Computed values

Crystal	Case	Theory	Remark	Result
aminated m-HfO2(001) (3.8 μ-NH2 nm⁻², 3.8 μ-OH nm⁻²)	surface O atom (bonded to Hf, and to Mo of the adsorbate; 0.7 Å above the adsorbate-free surface's top heavy atom) beside reacted MoF6 (split into F5Mo (on O) and F (on Hf)), coverage 0.95 × 10¹⁴ cm⁻²	r2SCAN+rVV10	the surface is metastable, as it has a lower form; other products may be lower	bond length d(O-Hf) 2.20 Å; distance from surface O to the bonded Mo atom of the adsorbate 1.74 Å
bixbyite Y2O3	O-Hf pair (O_i–Hf_Y), q = -2, point group C1	PBEsol at r2SCAN's lattice	-	bond length r(O–Hf) in the defect centre 2.072 Å